* a-InGaZnO (In:Ga:Zn = 1:1:4), Zn atom (bonded to 5 O; 3.33 Å from the defect) at interstitial H (charge -1; as H on metal; nearest metals Zn at 1.6 Å, Zn at 1.7 Å, In at 2.9 Å, In at 2.9 Å and Zn at 3.0 Å): r2SCAN meta-GGA (remark: such values missed their lab check; a learned potential made the glass; usually not the lowest form at this charge) C_Q (e²qQ/h) of ⁶⁷Zn -8.4 MHz, quadrupole asymmetry parameter η 0.28
* amorphous Ga-Zn-O with Ga:Zn = 1:1, Zn atom (bonded to 4 O; 3.53 Å from the defect) at an O vacancy holding one H (charge -1; as H on metal; the missing O was bonded to 2 Ga and 1 Zn; nearest metals Zn at 1.7 Å, Ga at 1.9 Å, Zn at 2.5 Å, Zn at 3.0 Å and Ga at 3.1 Å): r2SCAN meta-GGA (remark: such values missed their lab check; a learned potential made the glass; metals trap two of the electrons; includes a lasting rearrangement of the glass) C_Q (e²qQ/h) of ⁶⁷Zn 17.5 MHz, quadrupole asymmetry parameter η 0.88
* amorphous In-Zn oxide (In:Zn = 1:2), Zn atom (bonded to 4 O at 1.90 to 2.05 Å), defect-free, quenched sample 6: HSE06 on r2SCAN geometries (remark: such values missed their lab check; a learned potential made the glass) C_Q (e²qQ/h) of ⁶⁷Zn -21.0 MHz
* amorphous Ga-Zn-O with Ga:Zn = 1:5, Zn atom (bonded to 4 O at 1.95 to 2.08 Å) (the higher in coupling of 2 such), defect-free, melt-quenched sample 5: HSE06 on r2SCAN geometries (remark: such values missed their lab check; a learned potential made the glass) C_Q (e²qQ/h) of ⁶⁷Zn 20.0 MHz